{"compound": "zirconium nickel stannide half-Heusler", "method": "r2SCAN", "remark": "signs depend on the cell's orientation", "ions' part of the Pockels coefficient (r41) [pm/V]": -0.54}
{"compound": "Cu2ZrSe2S", "space_group": "C2/m", "method": "r2SCAN", "mean longitudinal polar phonon [meV]": 26}